Calculated properties

Crystal, Symmetry, Method, Energy relative to the hcp structure [meV/atom]
Ti, P6/mmm, PET-OMat-S (machine-learned potential), -4.65